Compound & Symmetry & Theory & Atomic volume [A^3/atom] \\
\hline
Sr2CuAl & R3m & HISS & 34.9 \\
La3Y3Zn3AlGa2 & Imm2 & HSE06 hybrid DFT & 25.2 \\